Simulation summary

K2PdF4 (space group C2/m), holes | r2SCAN + SOC (remark: The holes are so heavy that they may hop rather than move in bands, which the calculation assumes) | 900 K Seebeck coefficient when doped to 1e+18 carriers per cubic centimeter 899 μV K⁻¹ | 900 K Seebeck coefficient when doped to 1e+19 carriers per cubic centimeter 700 μV K⁻¹ | 900 K Seebeck coefficient when doped to 1e+20 carriers per cubic centimeter 502 μV K⁻¹ | 900 K Seebeck coefficient when doped to 1e+21 carriers per cubic centimeter 303 μV K⁻¹
ZnAlSbTe (space group No. 160), evaluated at temperature T = 300 K | r2SCAN+rVV10 | phononic part of the thermal conductivity for heat flow along the crystallographic a axis 17 W m⁻¹ K⁻¹ | κ_ph ∥ b 17 W m⁻¹ K⁻¹ | LTC along the c-axis 15 W m⁻¹ K⁻¹
Ba2CaCo2O6 (space group R-3m) | r2SCAN+U | shortest Co–O distance 1.76 Å | shortest Ca–O distance 2.32 Å | shortest Ba–O distance 2.74 Å
CuCo4GaSe8 (space group F-43m) | r2SCAN meta-GGA | phonon free energy F_ph(50 K) 36 meV per atom | phonon free energy F_ph(100 K) 33 meV per atom | phonon free energy F_ph(200 K) 18 meV per atom | phonon free energy F_ph(298 K) -8 meV per atom | phonon free energy F_ph(600 K) -129 meV per atom | phonon free energy F_ph(1000 K) -348 meV per atom
SrCuScS3 (space group Cmcm), at 300 K | r2SCAN meta-GGA | phononic part of the thermal conductivity for heat flow along the crystallographic a axis 4.1 W m⁻¹ K⁻¹ | κ_ph ∥ b 2.1 W m⁻¹ K⁻¹ | LTC along the c-axis 2.1 W m⁻¹ K⁻¹
ordered Sn₀.₅Ge₀.₅O₂ (space group No. 109), electron carriers | r2SCAN + SOC | 600 K Seebeck coefficient when doped to 1e+18 carriers per cubic centimeter -398 μV K⁻¹ | 600 K Seebeck coefficient when doped to 1e+19 carriers per cubic centimeter -209 μV K⁻¹ | 600 K Seebeck coefficient when doped to 1e+20 carriers per cubic centimeter -68 μV K⁻¹
AuCrF₆ (space group No. 148) | r2SCAN+U | √⟨u_c²⟩ of Au at 298 K 0.077 Å | root-mean-square displacement of gold perpendicular to the c axis at 298 K 0.080 Å | √⟨u_c²⟩ of Cr at 298 K 0.074 Å | root-mean-square displacement of chromium perpendicular to the c axis at 298 K 0.080 Å | √⟨u_c²⟩ of F at 298 K 0.119 Å | root-mean-square displacement of fluorine perpendicular to the c axis at 298 K 0.107 Å
Sr₃CuIrO₆ (space group No. 15) | r2SCAN meta-GGA (remark: without LO-TO splitting) | highest Γ-point phonon frequency 630 cm-1
HfGeTe₄ (space group No. 36) | r2SCAN+rVV10 | E above hull 0.0 meV per atom | cohesive energy per atom 3.99 eV per atom | density 7.11 g/cm^3 | formation energy per atom including spin-orbit coupling -0.526 eV per atom; vs measured: density 7.35 g/cm³ (orthorhombic, 113 K, X-ray density)
BaCa2Ag2Sn2 (space group R-3m) | PBEsol + SOC | critical temperature T_c (Coulomb pseudopotential μ* = 0.10) 0.00 K | critical temperature T_c (Coulomb pseudopotential μ* = 0.16) 0.00 K
RbAu(SeO₄)₂ (space group No. 12) | r2SCAN meta-GGA | average Rb vibrational frequency ω_av 69 cm-1 | average Au vibrational frequency ω_av 146 cm-1 | average Se vibrational frequency ω_av 322 cm-1 | average O vibrational frequency ω_av 446 cm-1
As₂O₅ (space group No. 92), electron carriers | HSE06 + SOC | maximum PF/τ at 300 K 2.6 ×10¹⁰ W/(m K² s) | maximum PF/τ at 600 K 7.1 ×10¹⁰ W/(m K² s) | maximum PF/τ at 900 K 13 ×10¹⁰ W/(m K² s)
wurtzite-derived Mg₂SbN₃ | r2SCAN meta-GGA | high-frequency dielectric constant ε_∞ 4.99 | phonon contribution to the static permittivity 3.93 | index of refraction (n) 2.23 | birefringence magnitude 0.104 | reflectance in the transparent region below the gap 0.146 | electronic polarizability volume 11.0 Å³ per formula unit
Cs₂CaEuBi₂ (space group No. 115) | r2SCAN+rVV10 | √⟨u_c²⟩ of Bi at 298 K 0.142 Å | root-mean-square displacement of bismuth perpendicular to the c axis at 298 K 0.135 Å
MgFe(SeO₄)₂ (space group No. 119) | r2SCAN+U and HSE06 | high-frequency dielectric constant ε_∞ 3.14 | phonon contribution to the static permittivity 7.79 | index of refraction (n) 1.77 | birefringence magnitude 0.116 | reflectance in the transparent region below the gap 0.077 | electronic polarizability volume 13.9 Å³ per formula unit
BiSiF₇ (space group No. 4) | r2SCAN meta-GGA | constant-volume specific heat (Cv, 298 K) 0.476 J g⁻¹ K⁻¹